First-principles data

Crystal; Space group; Case; Method; Remark; Net magnetic moment [μB/atom]
La2Rh4FeAs3; P-4m2; -; HSE03; -; 0.3
Y5Rh2O12; C2/m; -; DFT (r2SCAN); -; 0.2
YFe2S6; #162; -; DFT (PBEsol); -; 0.1
TaW6Co; #123; in the unit cell of TaW6Mo; hybrid DFT (HSE06); -; 0.3
NiRh3Co4; #99; [110] axis strained uniaxially by -1.5%; DFT (PBEsol); -; 0.9
FeS; P-6m2; at 6 GPa; DFT (LDA); not the ground state; 0.8
WCo3; #187; -; rVV10; -; 1.0
CrIr3; #221; [111] axis strained uniaxially by -0.75%; TPSS; -; 0.3